Computed values

Q: What does DFT-r2SCAN give for Ac3Cu4Si4 (Pmmn)?
A: The volumetric mass density is 7.54 g/cm³, the energy relative to the most stable decomposition products is 75 meV atom⁻¹, the crystal binding energy relative to isolated atoms is 4.56 eV atom⁻¹ and the total DOS at the Fermi energy is 0.50 per eV per atom.

Q: What does DFT-r2SCAN give for cadmium hafnate (R-3)?
A: The volumetric mass density is 8.57 g/cm³, the energy relative to the most stable decomposition products is 25 meV atom⁻¹ and the crystal binding energy relative to isolated atoms is 5.95 eV atom⁻¹.

Task: estimate the DFT-r2SCAN result for Nb4N5 (P-4m2).
Answer: volumetric mass density 7.65 g/cm³, energy relative to the most stable decomposition products 89 meV atom⁻¹, crystal binding energy relative to isolated atoms 6.69 eV atom⁻¹ and total DOS at the Fermi energy 0.31 per eV per atom

Q: What does DFT-r2SCAN give for Ta3CrC4 (Pm-3m)?
A: The volumetric mass density is 12.40 g/cm³, the energy relative to the most stable decomposition products is 2 meV atom⁻¹, the crystal binding energy relative to isolated atoms is 7.71 eV atom⁻¹ and the total DOS at the Fermi energy is 0.27 per eV per atom.

Task: estimate the DFT-r2SCAN result for Sc5O2N3 (C2/m).
Answer: volumetric mass density 4.44 g/cm³, energy relative to the most stable decomposition products 2 meV atom⁻¹, crystal binding energy relative to isolated atoms 6.69 eV atom⁻¹ and total DOS at the Fermi energy 0.22 per eV per atom

Task: estimate the DFT-r2SCAN result for CuGeAsTe (C2/m).
Answer: volumetric mass density 5.73 g/cm³, energy relative to the most stable decomposition products 60 meV atom⁻¹, crystal binding energy relative to isolated atoms 3.27 eV atom⁻¹ and total DOS at the Fermi energy 0.27 per eV per atom

Task: estimate the r²SCAN+U result for Ga5Cr7O17 (Cmcm).
Answer: volumetric mass density 4.72 g/cm³ and energy relative to the most stable decomposition products 61 meV atom⁻¹

Task: estimate the r²SCAN+rVV10 result for Nb3F7 (I4/mmm).
Answer: volumetric mass density 4.97 g/cm³, energy relative to the most stable decomposition products 61 meV atom⁻¹ and crystal binding energy relative to isolated atoms 5.57 eV atom⁻¹

Task: estimate the DFT-r2SCAN result for YAlSi (I4_1md).
Answer: volumetric mass density 3.93 g/cm³, energy relative to the most stable decomposition products -11 meV atom⁻¹, crystal binding energy relative to isolated atoms 4.80 eV atom⁻¹ and total DOS at the Fermi energy 0.07 per eV per atom

Q: What does DFT-r2SCAN give for Zr3In2C2 (P-3m1)?
A: The volumetric mass density is 6.90 g/cm³, the crystal binding energy relative to isolated atoms is 6.07 eV atom⁻¹ and the total DOS at the Fermi energy is 0.358 per eV per atom.

Task: estimate the DFT-r2SCAN result for sodium metaaluminate (P6_3/mmc).
Answer: volumetric mass density 3.62 g/cm³ and crystal binding energy relative to isolated atoms 5.37 eV atom⁻¹
In the lab, NaAlO2 (Pna21) shows a density of 2.69 g/cm³.

Task: estimate the DFT-r2SCAN result for Mn4FeSb4 (C2/m).
Answer: volumetric mass density 6.82 g/cm³, energy relative to the most stable decomposition products 97 meV atom⁻¹, crystal binding energy relative to isolated atoms 3.20 eV atom⁻¹ and total DOS at the Fermi energy 0.36 per eV per atom

Task: estimate the DFT-r2SCAN result for Hf2S3 (Fddd).
Answer: volumetric mass density 7.62 g/cm³, energy relative to the most stable decomposition products 9 meV atom⁻¹, crystal binding energy relative to isolated atoms 6.07 eV atom⁻¹ and total DOS at the Fermi energy 0.39 per eV per atom

Q: What does DFT-r2SCAN give for Ni6Pt24PbBi (P4/mmm)?
A: The volumetric mass density is 18.62 g/cm³, the energy relative to the most stable decomposition products is 54 meV atom⁻¹, the crystal binding energy relative to isolated atoms is 5.35 eV atom⁻¹ and the total DOS at the Fermi energy is 0.90 per eV per atom.

Task: estimate the DFT-r2SCAN result for K2Zn2PdO4 (P42/m).
Answer: volumetric mass density 4.55 g/cm³, energy relative to the most stable decomposition products 87 meV atom⁻¹ and crystal binding energy relative to isolated atoms 3.54 eV atom⁻¹

Task: estimate the DFT-r2SCAN result for hexagonal magnesium boron nitride.
Answer: volumetric mass density 2.42 g/cm³, energy relative to the most stable decomposition products 12 meV atom⁻¹ and crystal binding energy relative to isolated atoms 4.71 eV atom⁻¹
As measured, it has a density of 2.4 g/cm³ (hexagonal, Mg3BN3(I), low-pressure phase, calculated from lattice parameters).